Simulation summary

r2SCAN+rVV10 gives an S atom (bonded to 4 Mo of the surface) of reacted SF4 (split into S (on Mo) and 4 × F (on Mo)) on bare Mo(110) slab (surface concentration Γ = 0.89 nm⁻²) (remark: other products may be lower) a shortest bond length S-Mo (to the surface) of 2.38 Å, a longest bond length S-Mo (to the surface) of 2.75 Å and a height above the adsorbate-free surface's top heavy atom of 1.7 Å.